First-principles data

Formula, Space group, System, measured, Method, Remark, Conduction-band effective mass [m_0]
cubic TiBaO3, -, -, TiBaO3 (P4mm): electron mass 6.5 m_e (n-type), DFT (r2SCAN), -, 0.64
Ga3AlO6, R3, +3% biaxial strain in the (0001) plane, -, DFT (PBE), -, 0.23
CuLu3S3Te2, No. 189, -3% (10-10) biaxial strain, -, PBEsol+D3, doubtful, 0.93
Sb2Se3, Pnma, "+3% uniaxial strain along [010], other dimensions held", unstrained Sb2Se3 (Pnma): electron mass 2.2 m_e, DFT (LDA), doubtful, 0.23
ordered Ge0.25Si0.75O2, No. 10, -, -, DFT (r2SCAN), -, 0.49
PbCdCs2Br6, No. 225, "+2% equibiaxial strain in (001), other strain components zero", -, PBE+D3(BJ), -, 0.27
W2HgCdO8, No. 3, -, -, DFT (PBE), doubtful, 1.42
HfK2F6, No. 15, -, -, DFT (LDA), -, 2.38
Mn3TiO6, No. 146, -, -, DFT (PBE), -, 3.52
Ge2SiN4, No. 9, shear strain of +2.25% between the [010] and [001] directions, -, optB88-vdW, -, 0.31
Hf3Ge3N8, No. 146, -, -, DFT (PBEsol), -, 0.31
NbZrSrKO6, No. 216, -, -, DFT (LDA), -, 0.46
Zn4MgSeTe4, No. 44, +2.4% strain applied along the [001] axis, -, DFT (PBE), -, 0.10
Ga2NCl, No. 187, -, -, DFT (LDA), -, 0.69
Sr2GeTiO6, P-3m1, -, -, DFT (PBEsol), doubtful, 1.70
CdZnSiO4, Imma, -, -, PBE+D3(BJ), -, 0.25
ordered MgS0.5Te0.5, No. 123, -, -, DFT (r2SCAN), -, 0.28
Zn2HgMgTe4, No. 115, -, -, SCAN, -, 0.09
HgPbS2, No. 156, -, -, DFT (r2SCAN), -, 0.22
Sn2SSe3, -, sheet, -, DFT (PBE), doubtful, 0.34
Al3Ga3In2N8, No. 6, -, -, PBEsol+D3(BJ), -, 0.19
SrMgF4, Cmc21, +2% biaxial strain in the (001) plane, -, DFT (PBE), -, 0.55
AlGa3In2N6, No. 156, -, -, DFT (PBEsol), -, 0.25
CuNaO, No. 139, -4.5% (100) biaxial strain, -, PBEsol+U, -, 0.59
MoWS2Se2, No. 187, -, -, PBEsol+D3(BJ)-ATM, -, 0.44
AlInCu2O4, No. 12, +1.6% axial strain along [010] at fixed cross-section, -, DFT (LDA), -, 0.53
Al5BN6, No. 156, external pressure of 5 GPa, -, DFT (r2SCAN), -, 0.38
CsSbP2O8, No. 147, +1.6% axial strain along [0001] at fixed cross-section, -, optB88-vdW, -, 1.15
GaAlSe3, Cm, -, -, DFT (PBE), -, 0.19
B1 LiCl, -, external pressure of 4.5 GPa, -, revPBE+D3(BJ), -, 0.42
ZnMgGe2O6, No. 146, -2.4% strain applied along the [11-20] axis, -, DFT (LDA), -, 0.28
K6TaNbO16, C2, -2% biaxial strain in the (001) plane, -, DFT (PBE), -, 3.81